Simulation summary

With r²SCAN, we obtain for an O atom (bonded to 3 In and 1 Zn; 3.91 Å from the defect) at an O vacancy (charge 0; the missing O was bonded to 3 In; nearest metals In at 2.0 Å, In at 2.1 Å, In at 2.3 Å, In at 2.9 Å and Zn at 3.2 Å) in amorphous In-Ga-Zn oxide (In:Ga:Zn = 10:1:1) (remark: not checked against measurements; a learned potential made the glass; it may ionize in a larger cell; with the core hole its sign may differ) an O 1s XPS binding energy shift (initial-state approximation) referenced to the mean of all O sites in the defect-free film of 0.11 eV and a ΔE_B(O 1s, initial state) with respect to the same site in the defect-free cell of 0.00 eV.
With r²SCAN, we obtain for an O atom (bonded to 3 Ga; 3.37 Å from the defect) at an O vacancy holding two H (charge 0; as two H on metals; the missing O was bonded to 4 Ga; nearest metals Ga at 1.8 Å, Ga at 2.1 Å, Ga at 2.2 Å, Ga at 2.3 Å and Ga at 3.2 Å) in a-Ga2O3 (remark: not checked against measurements; a learned potential made the glass; with the core hole its sign may differ) an O 1s XPS binding energy shift (initial-state approximation) referenced to the mean of all O sites in the defect-free film of -0.10 eV and a ΔE_B(O 1s, initial state) with respect to the same site in the defect-free cell of 0.18 eV.